DFT results

InN₄Sc₂Y [I4̄m2], (100) face, 9.3 Å film by r2SCAN meta-GGA -> ionization energy 3.80 eV